SiH3SiHSiH3 adsorbed on Si-terminated MnP-type RhSi(011) (axes b < a < c) precovered with 8.8 Cl per nm², 1.58 nm² cell by rev-vdW-DF2 (remark: this method missed its lab check on clean surfaces; an adsorbed state may be short-lived) -> formation energy w.r.t. SiH$_{4}$(g) + H$_{2}$(g) -1.62 eV
O_i near the a-HfO$_{2}$/a-InGaZn$_{4}$O$_{7}$ interface, 0.1 Å into the amorphous InGaZn4O7 from interface 2, bonded to 2 O at charge +2, bonded to 1 Ga + 1 Hf + 1 Zn at charge -2, Fermi level at the VBM of amorphous InGaZn4O7, against O2 molecules by DFT-r2SCAN (remark: one site in one model; not converged with the cell's size; not checked against measurements) -> formation energy (q = -2) 2.15 eV
In_i near the a-Al$_{2}$O$_{3}$/a-InGaZn$_{4}$O$_{7}$ interface, 4.7 Å into the amorphous InGaZn4O7 from interface 2, bonded to 5 O at charge +3, Fermi level at the VBM of amorphous InGaZn4O7, against tetragonal In by HISS (remark: one site in one model; includes a wider rearrangement of the stack; the defect moves or rebonds away from this site; a hybrid's energy for a metal is a doubtful reference; not checked against measurements) -> formation energy (q = +3) -7.57 eV
Ir(C2H4)2Cp adsorbed on Ir(211) precovered with 7.7 CO per nm², supercell area of 1.82 nm² by r²SCAN+rVV10//rev-vdW-DF2 (remark: the same calculation in rev-vdW-DF2 missed its lab check on clean surfaces) -> formation energy (against Ir(C2H4)2Cp(g)) -2.34 eV